DFT results

r2SCAN run on Hf2V2S3Se5, sheet finished: WF = 5.64 eV
PBEsol run on NbS2 (niobium disulphide), sheet finished: WF = 6.11 eV
LDA run on ordered Zr0.5Ti0.5C(1 1 0) surface (P4/mmm, tetragonal), 9.1 Å thick film finished: WF = 4.33 eV
LDA run on SnO (stannous oxide), As substituting for O (As_O) in a sheet, doped with 25% arsenic (remark: doubtful) finished: WF = 3.96 eV
LDA run on NbS3SeW, sheet finished: WF = 6.09 eV
rVV10 run on B2 RhSc(1 1 0) surface, 11.3 Å thick film finished: WF = 4.22 eV
PBEsol run on B2ScTa(1 0 0) surface (Pmn21, orthorhombic), 4.7 Å thick film finished: WF = 3.69 eV
PBEsol run on FeW3(1 1 0) surface (Fm-3m, cubic), 4.4 Å thick film finished: WF = 4.74 eV